DFT results

PBEsol predicts that a neutral C-site vacancy (next to 4 Nb and 2 V) in NbVC (space group C2/m) (36-atom cell, μi = μi(pure element)) has an E_f of 2.5 eV.

optB86b-vdW predicts that a neutral Sn vacancy (10-fold site) in BaSn4Sb2 (space group R-3m) (28-atom cell, from the pure elements) (remark: doubtful: it includes the strain energy of another functional's geometry) has an E_f of 0.1 eV.

r2SCAN predicts that a neutral O vacancy (site 6 of 6) in RbAuI4O12 (space group P1) (36-atom cell, from the pure elements) has an E_f of 1.3 eV.

PET-MAD-S 1.6 (machine-learned potential) predicts that a neutral S vacancy in Ca2S (space group R-3m) (24-atom cell, Ca-rich) has an E_f of 0.3 eV.

OFR2 predicts that a neutral P-site vacancy (site 4 of 5) in ordered GaP0.625As0.375 (space group R3m) (48-atom cell, μi = μi(pure element)) (remark: doubtful: it includes the strain energy of another functional's geometry) has an E_f of 3.7 eV.

r2SCAN+D3(BJ) predicts that a neutral Zn-on-Rh antisite in MgRh4Zn2Ge (space group P4/mmm) (32-atom cell, from the pure elements) has an E_f of 0.9 eV.

BEEF-vdW gives neutral Pd on the Mg site in Mg2HfPd9 (space group P4/mmm) (48-atom cell, μi = μi(pure element)) (remark: doubtful: it includes the strain energy of another functional's geometry) an E_f of 1.6 eV.

PET-OMat-S (machine-learned potential) predicts that a neutral H interstitial in GeSi2 (space group I41/amd) (30-atom cell, Ge-rich) has an E_f of 1.3 eV.

BEEF-vdW predicts that a neutral Cd-site vacancy (site 2 of 8) in ordered CdSe0.625Te0.375 (space group P3m1) (48-atom cell, μi = μi(pure element)) (remark: doubtful: it includes the strain energy of another functional's geometry) has an E_f of 1.6 eV.

SevenNet-0 (machine-learned potential) predicts that a neutral Ni-site vacancy in Ni4CuIn (space group F-43m) (24-atom cell, μi = μi(pure element)) has an E_f of 0.7 eV.

HSE06 predicts that a neutral Zn-site vacancy (4-fold site) in Sr2Ag4Zn3In (space group P-4m2) (30-atom cell, μi = μi(pure element)) (remark: doubtful: it includes the strain energy of another functional's geometry) has an E_f of 0.7 eV.

PBEsol gives neutral interstitial O in Nb3Pd2 (space group I4/mmm) (25-atom simulation cell, Pd-rich chemical potentials) an E_f of -3.2 eV.